Q: What does HSE give for BeY2S4 (Pnma)?
A: The calculated band gap is 3.44 eV.

Q: What does HSE give for Pt3MgO6 (Cmmm)?
A: The calculated band gap is 1.33 eV.

Q: What does an optimally tuned hybrid with spin-orbit coupling give for TlSbO4 (P2_1/c)?
A: The calculated band gap is 1.65 eV.

Task: estimate the r²SCAN result for Nb2Na2Si3O12 (C2/c).
Answer: calculated band gap 3.72 eV

Q: What does DD-RSH-CAM with spin-orbit coupling give for SrAg2SiS4 (I222)?
A: The calculated band gap is 2.23 eV.
Experimentally, SrAg2SiS4 (tetragonal, I-42m) has a band gap of 2.08 eV.

Q: What does r²SCANh give for InCd16Ge8Si8P31 (P1)?
A: The calculated band gap is 0.76 eV.

Task: estimate the r²SCAN+rVV10 result for MgInAl2AsSe4 (P1).
Answer: calculated band gap 2.31 eV

Q: What does r²SCAN give for AgLiO (I4/mmm)?
A: The calculated band gap is 1.49 eV.

Task: estimate the HSE result for RbB4CN3 (Pccn).
Answer: calculated band gap 1.89 eV

Q: What does HSE give for VTaCs2N4 (F-43m)?
A: The calculated band gap is 2.02 eV.

Q: What does DD-RSH-CAM with spin-orbit coupling give for Bi2Ba2O5 (P2_1/c)?
A: The calculated band gap is 3.58 eV.

Q: What does r²SCAN give for Ga4ZrLu (I-4m2)?
A: The calculated band gap is 0.00 eV.

Q: What does r²SCAN+U give for ordered K0.5Na0.5CuO2 (Pmmn)?
A: The calculated band gap is 1.26 eV.

Task: estimate the HSE result for tetragonal ruthenium sesquisilicide.
Answer: calculated band gap 0.87 eV
Experiment gives it a band gap of 0.44 eV (tetragonal, high-temperature phase, above 1200 K, high-temperature resistivity).

Q: What does r²SCAN+rVV10 give for Zn2CdCl5 (C2/m)?
A: The calculated band gap is 2.87 eV.

Q: What does HSE give for CaO (quicklime) (P6_3/mmc)?
A: The calculated band gap is 5.15 eV.
As measured, CaO (rocksalt, Fm-3m) has a band gap of 6.9 eV.